| compound | symmetry | functional | width of the energy range where the principal components of Re ε differ in sign [eV] | mean imaginary dielectric constant ε₂ due to interband transitions at wavelengths of 800 to 2500 nm |
|---|---|---|---|---|
| Sr$_2$YPt$_4$Sn$_3$ | #115 | DFT (r2SCAN) | 0.00 | 35 |
| Ca$_2$Zn$_3$In$_5$ | #72 | DFT (r2SCAN) | 0.07 | 23 |
| Y$_3$Zn$_2$In$_9$ | #71 | DFT (r2SCAN) | 0.00 | 61 |
| HfPdPtAu | #119 | DFT (r2SCAN) | 0.01 | 5.9 |
| Ba2RhAuGa | P4/nmm | DFT (r2SCAN) | 0.00 | 29 |
| Y$_3$Pt$_3$Ga$_8$ | #12 | DFT (r2SCAN) | 0.00 | 40 |
| La5Sn | C2/m | DFT (r2SCAN) | 0.00 | 54 |
| Ga$_2$SnBi$_2$ | #127 | r2SCAN+rVV10 | 0.00 | 84 |
| MgPd5Si2 | Immm | DFT (r2SCAN) | 0.00 | 38 |
| Ba$_5$ScS$_6$ | #12 | r2SCAN+rVV10 | 0.00 | 1.3 |
| Sr4ZnGa | P4/mmm | r2SCAN+rVV10 | 0.00 | 32 |
| RbCd$_2$F$_6$ | #162 | DFT (r2SCAN) | 0.35 | 2.2 |
| CaIrGa$_6$ | #123 | DFT (r2SCAN) | 0.00 | 39 |
| Ag$_3$Te$_2$S | #63 | r2SCAN+rVV10 | 0.55 | 8.7 |
| PdCuSi | #129 | DFT (r2SCAN) | 0.00 | 39 |
| YIrIn$_4$Ga | #123 | DFT (r2SCAN) | 0.00 | 35 |
| Y$_3$Ni$_4$In$_7$ | #12 | DFT (r2SCAN) | 0.00 | 46 |
| Ta$_2$BSb | #194 | DFT (r2SCAN) | 0.00 | 36 |
| Mg$_3$IrSn$_3$ | #194 | DFT (r2SCAN) | 0.00 | 48 |
| NiPt$_3$B$_2$ | #12 | DFT (r2SCAN) | 0.00 | 27 |
| Y$_5$ZrIr$_6$ | #65 | DFT (r2SCAN) | 0.00 | 43 |
| Sr2Au4ZnIn3 | P-4m2 | DFT (r2SCAN) | 0.00 | 34 |
| Sc$_5$Ni$_4$Pt | #123 | DFT (r2SCAN) | 0.00 | 12 |
| Y$_2$ScCu | #62 | DFT (r2SCAN) | 0.00 | 37 |